First-principles data

tetragonal (P4mm) PbTiO3(001) sandwiched between short-circuited Pt(001) electrodes (17 cation planes thick, ending in PbO, fcc Pt strained to fit the film, abrupt single-domain model, with La in place of all the outermost cations at its top interface, at the bottom electrode) was studied in TASK on r2SCAN+rVV10 geometries (remark: the same calculation in r2SCAN+rVV10 missed its lab check; carriers spilled into the film in r2SCAN+rVV10, so barriers and fields reflect a pinned band edge, not the interface; a band edge is near the Fermi level in r2SCAN+rVV10, so carriers may spill into the film; includes any change in the interface's bonding), where its change in the electron barrier on polarization switching (pointing away from the electrode minus toward it) equals 0.19 eV.

Within r2SCAN ΔSCF on r2SCAN+rVV10 geometries, a C atom (in C9H17HfN2O3; bonded to H, 2 C and Hf; C-C 1.38 to 1.42 Å, C-Hf 2.52 Å) of the adsorbed product of the step O-Hf(C5H5)(NMe2)2* + O3 → O-Hf(NMe2)2(C5H5O3)* (earlier: HfCp(NMe2)3 binds at O-H and loses NMe2 as HNMe2) on monoclinic HfO2(-111) hydroxylated to 2.3 bridged and 2.3 terminal OH groups/nm² (surface coverage 0.76 nm⁻²) (remark: not checked against measurements; the product may have lower forms) is found to have a core-level C 1s binding-energy shift (relative to C bonded to H, 2 C and Hf in gaseous HfCp(NMe2)3) of 0.14 eV, an initial-state part of the C 1s shift (relative to C bonded to H, 2 C and Hf in gaseous HfCp(NMe2)3) of 0.98 eV and a final-state (screening) part of the C 1s shift (relative to C bonded to H, 2 C and Hf in gaseous HfCp(NMe2)3) of -0.84 eV.

one Mo atom on free-standing pristine monolayer 1H-WSe2, at 6% biaxial tension was studied in r2SCAN+rVV10 (remark: this method missed its lab check; may not be converged), where its energy relative to the free atom (at the transition state for passing through) equals -1.03 eV and its energy relative to bulk Mo (at the transition state for passing through) equals 4.96 eV.

Within rev-vdW-DF2, C2H4* on Si-terminated IrSi(011) (setting with b < a < c) (remark: this method missed its lab check) is found to have an adsorption energy (negative if bound) of -1.16 eV and a formation energy (against CH4(g) and H2(g)) of 1.19 eV.

Within r2SCAN meta-GGA, nitrogen substituting for oxygen in amorphous InGaZnO4 with a low density of 4.75 g/cm³ (Fermi level at the conduction band edge, reference states ½N2 and ½O2, oxygen site with original nearest neighbors Ga (1.83 Å) and In (2.10, 2.21 Å)) (remark: a learned potential made the glass; not checked against measurements, and a related check on crystals missed; a single hole may be bound too weakly; one site in one model) is found to have a formation energy (charge 0) of 4.55 eV.

NiTaP2 (space group No. 62) (r2SCAN cell and atomic positions, with c > a > b) was studied in LAK + Boltzmann transport with a constant relaxation time (remark: the same calculation in r2SCAN missed its lab check on Hall coefficients for a constant mean free path), where its ordinary weak-field Hall coefficient at 295 K (negative if electron-like) (field along a) equals 10.4 ×10⁻¹⁰ m³/C, its ordinary weak-field Hall coefficient at 295 K (negative if electron-like) (field along b) equals 3.18 ×10⁻¹⁰ m³/C, its ordinary weak-field Hall coefficient at 295 K (negative if electron-like) (field along c) equals 0.475 ×10⁻¹⁰ m³/C and its ordinary weak-field Hall coefficient at 295 K (negative if electron-like) (averaged over directions) equals 4.69 ×10⁻¹⁰ m³/C.

Within rev-vdW-DF2//r2SCAN+rVV10, acetylacetone (enol) adsorbed on fluorinated rutile TiO2(110), with 5.2 terminal F and 5.2 bridging F per nm² (molecularly adsorbed at 0.87 per nm²) (remark: not checked against measurements; the gap nearly closes, so it's sensitive to the cell and method; depends on the slab's thickness; the surface is metastable, as it has a lower form) is found to have an adsorption energy (negative if bound) of -0.49 eV.

CoCp(CO)2 adsorbed on bare Co(0001) (molecularly adsorbed at 1.19 per nm²) was studied in r2SCAN+rVV10 (remark: this method missed its lab check), where its adsorption energy (negative if bound) equals -2.78 eV.